Simulation summary

r²SCAN+rVV10 gives tetragonal (P42/nmc) Hf0.5Zr0.5O2 with Al on 12.5% of the cation sites and compensating vacancies on 3.12% of the O sites (clamped to the polar phase's (001) plane at +2% biaxial strain, in its own lowest orientation, one quasi-random Hf14Zr14Al4O62 cell) (remark: the tetragonal cell is distorted, and is tetragonal only on average) a mean bond length of Hf of 2.119 Å and a mean bond length of Zr of 2.153 Å.